With r2SCAN on r2SCAN+rVV10 geometries, we obtain for an O atom (in C3H7O2Si; bonded to C; accepting 2 H bonds from O) of the adsorbed product of the step O-SiMe2(NMe2)* + HCOOH → O-SiMe2(O2CH)* + HNMe2 (earlier: SiMe2(NMe2)2 binds at O-H and loses NMe2 as HNMe2) on α-cristobalite SiO2(101) with 4.9 single silanols per nm² (coverage 0.61 per nm²) (remark: the product may have lower forms) a ground-state partial charge on O from Bader analysis of -1.22 e, a q_Bader(O) with the core hole (hole charge included) of -0.69 e and a number of electrons gained by the adsorbate on core-hole formation from Bader analysis, which overestimates the charge transfer of 0.09.